Computed values

formula, space group, system, theory, remark, result
Th substituting for Ir at the Σ9 (221)[1-10] symmetric tilt grain boundary in fcc Ir, -, "1 Th atom per 0.45 nm² of GB, loaded normal to the GB at 0 K, lateral dimensions fixed, 76-site bicrystal, minimum width 5.4 Å, GB spacing 13 Å, strain relative to the clean bicrystal length, tension positive", PBEsol, "a rearranged structure's, as it has already given way in part", tensile stress at 9% strain 18.2 GPa; tensile stress at 12% strain 19.3 GPa; tensile stress at 15% strain 23.3 GPa; tensile stress at 15.75% strain 23.7 GPa; tensile stress at 16.5% strain 23.2 GPa
Al(C2H5)2F* → Al(C2H5)F* + C2H5* on Al-terminated Ni2Al3(10-11), -, -, rev-vdW-DF2, -, "d(Al–C) at the transition state for the bond being cleaved 2.48 Å; imaginary frequency of the transition state (magnitude, rigid slab) 54 1/cm; net adsorbate charge at the transition state from Bader analysis -1.03 e; ZPE difference between transition state and initial state 0.00 eV"
4H-SiC, P63mc, "S on C's site next to a vacancy of Si, 4H polytype, charge 0, spin 1, on the hexagonal site of C and the hexagonal site of Si, about Cs symmetry, nucleus: Si with 4 C at 1.83 to 1.91 Å, 1.83 Å from the atom with the most spin, mean of 2 alike, the higher in isotropic coupling's size of 2 such", r2SCAN on HSE06 geometries, the isotropic part lacks core polarization, isotropic ²⁹Si hyperfine parameter A_iso 13.0 MHz; anisotropic ²⁹Si hyperfine constant b (A∥ = a + 2b) -0.45 MHz
cubic scandium oxide, "Ia-3, No. 206", "Cu at an interstitial site, minimum-energy geometry along the jump path", PBEsol, a rival form or path lies close; not checked against measurements, "ΔV_rel (q = +2, EF = EV) 8.6 Å^3; relaxation volume for q = +2, EF at the CBM 10.6 Å^3"